Computed values

r2SCAN run on a-InGaZnO₄ (low density, 4.75 g/cc), O atom (bonded to 1 In, 1 Ga and 1 Zn; 3.63 Å from the defect) at interstitial H (charge +1; as a hydroxyl; nearest metals Ga at 2.4 Å, Zn at 2.6 Å, Ga at 3.2 Å, In at 3.2 Å and Ga at 3.4 Å) (remark: not checked against measurements; a learned potential made the glass; includes a lasting rearrangement of the glass; without the cell's charged background, about 0.2 eV higher per unit of positive charge; with the core hole its sign may differ) finished: initial-state O 1s binding energy relative to the average for oxygen in the defect-free film = -0.04 eV, initial-state O 1s core-level binding energy shift relative to the same atom in the defect-free structure = -0.06 eV